Computed values

compound, space group, case, theory, remark, result
amorphous In-Ga-Zn-O (In:Ga:Zn = 1:2:1), -, "O atom (bonded to 2 Ga and 2 Zn; 3.03 Å from the defect) at an O vacancy (charge 0; the missing O was bonded to 3 Ga; nearest metals Ga at 1.6 Å, Ga at 1.6 Å, Ga at 2.4 Å, Ga at 3.2 Å and Zn at 3.4 Å)", HSE06 on r2SCAN geometries, such values missed their lab check; a learned potential made the glass, quadrupole coupling C_Q of ¹⁷O 2.94 MHz
a-InGaO (In:Ga = 3:1), -, "O atom (bonded to 4 In; 2.99 Å from the defect) at an O vacancy (charge 0; the missing O was bonded to 3 In; nearest metals In at 1.7 Å, In at 2.0 Å, In at 2.1 Å, In at 3.7 Å and In at 3.7 Å)", HSE06 on r2SCAN geometries, such values missed their lab check; a learned potential made the glass; the structure isn't a minimum in HSE06; it may ionize in a larger cell, quadrupole coupling C_Q of ¹⁷O 3.27 MHz
CO adsorbed on Al/Ni-terminated NiAl(110) precovered with 4.3 CO per nm², -, 0.94 nm² cell, rev-vdW-DF2, -, shortest bond from adsorbate C to surface Ni 1.76 Å; C-O bond length within the adsorbate 1.16 Å
an O vacancy in a stack of monoclinic HfO2(001) between Ti3AlC(001) electrodes, -, "2.0 Å from the electrode's outer plane at interface 2, at a site bonded to 1 Al + 2 Hf, 7.5×10¹³ per cm²", HSE, one site in one model; includes a false magnetism of the electrode, number of Bader electrons that the electrode gains from the defect 0.62
β-Ga₂O₃, -, "lithium at an interstitial site (Liᵢ), charge +1, atom: Li with 4 O at 1.75 to 2.24 Å and 4 Ga at 2.30 to 2.61 Å, part of the defect", r²SCAN, -, Bader charge of Li (ground state) 0.82 e
amorphous SiO2 with 4.1 OH per nm², -, "reaction O-H* + MoO2Cl2 → O-MoO2Cl* + HCl at a full inhibitor layer of bis(dimethylamino)dimethylsilane (bound by SiMe2(NMe2)2 + H* → SiC4H12N* + C2H7N; 2.1 per nm²), 1.45 nm² cell", rev-vdW-DF2//r2SCAN+rVV10, not checked against measurements; one patch of a glass that a learned potential made; the slab has a lower form, transition-state energy (relative to the separated reactants) 0.18 eV; activation barrier (from the adsorbed state) 0.93 eV; reaction energy (from the separated reactants to the adsorbed products) -0.05 eV; reaction energy (from the separated reactants to the separated products) 0.15 eV
first transition state in the aqueous oxidation of the Ge-H bond of Ge(OH)3-H by H2O2, -, "3 further explicit waters, etchant at 1 mol/L, multistep oxidation; at this point: Ge-O forms and 2 H transfers", B3LYP-D4/C-PCM, -, Ge-H distance (bond to the leaving group) 1.534 Å; magnitude of the imaginary frequency 607 cm-1; Ge-O distance (forming bond) 2.072 Å; angle between the forming bond and the bond to the leaving group 81 degrees
a-HfO₂ (6.7 OH/nm²), -, "reaction O-H* + HfCp2Me2 → O-Hf(C5H5)Me2* + CpH (HfCp2Me2 = bis(cyclopentadienyl)dimethylhafnium) at a full inhibitor layer of aniline (bound by aniline + OH* → C6H6N* + H2O; 4.2 per nm²), less one molecule per cell,, 1.19 nm² cell, gas at 10 Pa", transition-state theory on HSE06-D3(BJ)//r2SCAN+rVV10, "not checked against measurements; a surface atom is drawn up, over an unknown barrier; an unconfirmed saddle; one patch of a glass that a learned potential made; with estimated vibrations", log10 of the rate constant of the reaction from the adsorbed state in s⁻¹ (250 °C) -15.7
wurtzite BeO, "P6₃mc, No. 186", substitutional silicon on the oxygen site (SiO), DD-RSH-CAM, this charge state isn't settled, "distance from the Si atom to its nearest neighbour, O (charge +6) 1.59 Å; displacement of the Si atom from the lattice site (charge +6) 2.56 Å; distance from the Si atom to its nearest neighbour, O (charge +4) 1.68 Å; displacement of the Si atom from the lattice site (charge +4) 1.25 Å; distance from the Si atom to its nearest neighbour, Be (charge +1) 2.09 Å; displacement of the Si atom from the lattice site (charge +1) 0.11 Å"
C6* (chain) → CCCC* + C2* on Si-terminated CoSi₂(111), -, chain-C6: a chain of bare carbon atoms, optB88-vdW//rev-vdW-DF2, not checked against measurements; the surface itself rearranges, reaction energy (each species adsorbed separately) 0.33 eV
gas-phase dissociative ionization e⁻ + CF3C≡CH → CF2CCH⁺ + F + 2 e⁻, -, "parent molecule: 3,3,3-trifluoropropyne", PBE0-D3(BJ)//ωB97X-D3(BJ), -, thermochemical threshold energy at 0 K 13.00 eV
clean (100) surface of TiN, -, "reaction [C4H10N]* + MoCl5 → Cl* + [C4H10N]MoCl4 at a full inhibitor layer of butylamine (bound by BuNH2 → C4H10N* + ½ H2; 5.6 per nm²), 1.78 nm² cell", rev-vdW-DF2//r2SCAN+rVV10, not checked against measurements; the separated products may be too high, reaction energy (from the separated reactants to the separated products) -1.09 eV